Q: What does rev-vdW-DF2 give for NbCl5 adsorbed on the bare (110) facet of W (adsorbed without dissociation, 0.88/nm²) (remark: at best metastable, as a reacted form is lower in r2SCAN+rVV10)?
A: The length of the shortest adsorbate-to-surface Nb-W bond is 2.70 angstrom.